With r²SCAN, we obtain for tetragonal Ag12In3Sn (P4/mmm, no. 123) a volume-normalised absorption cross-section of a small spherical particle in water over 400–700 nm of 20 μm²/μm³ and a volume-normalised absorption cross-section of a small spherical particle in water over 700–1350 nm of 1.5 μm²/μm³.

With r²SCAN, we obtain for tetragonal YRh4ZnGa2 (P4/mmm, no. 123) a volume-normalised absorption cross-section of a small spherical particle in water over 400–700 nm of 13 μm²/μm³ and a volume-normalised absorption cross-section of a small spherical particle in water over 700–1350 nm of 4.9 μm²/μm³.

With r²SCAN, we obtain for tetragonal Y4PdAl3 (P4/mmm, no. 123) a volume-normalised absorption cross-section of a small spherical particle in water over 400–700 nm of 15 μm²/μm³ and a volume-normalised absorption cross-section of a small spherical particle in water over 700–1350 nm of 4.1 μm²/μm³.

Calculations on orthorhombic ScMgZn10 (Pmmm, no. 47) with r²SCAN yield a volume-normalised absorption cross-section of a small spherical particle in water over 400–700 nm of 9.8 μm²/μm³ and a volume-normalised absorption cross-section of a small spherical particle in water over 700–1350 nm of 4.4 μm²/μm³.

With r²SCAN, we obtain for hexagonal LaCu2Zn3 (P6/mmm, no. 191) a volume-normalised absorption cross-section of a small spherical particle in water over 400–700 nm of 22 μm²/μm³ and a volume-normalised absorption cross-section of a small spherical particle in water over 700–1350 nm of 4.4 μm²/μm³.

Calculations on tetragonal CaCo2P2 (I4/mmm, no. 139) with r²SCAN yield a volume-normalised absorption cross-section of a small spherical particle in water over 400–700 nm of 20 μm²/μm³ and a volume-normalised absorption cross-section of a small spherical particle in water over 700–1350 nm of 8.2 μm²/μm³.

Calculations on tetragonal YScMg2 (P4/mmm, no. 123) with r²SCAN yield a volume-normalised absorption cross-section of a small spherical particle in water over 400–700 nm of 22 μm²/μm³ and a volume-normalised absorption cross-section of a small spherical particle in water over 700–1350 nm of 7.0 μm²/μm³.

With r²SCAN, we obtain for tetragonal Rh4Ga3Ge (P4/mmm, no. 123) a volume-normalised absorption cross-section of a small spherical particle in water over 400–700 nm of 16 μm²/μm³ and a volume-normalised absorption cross-section of a small spherical particle in water over 700–1350 nm of 6.2 μm²/μm³.